Simulation summary

crystal	space group	system	functional	H adsorption energy (RPBE) [eV]
Re2Ga3	I4/mmm, No. 139	(001) slab, slab: large	RPBE	0.34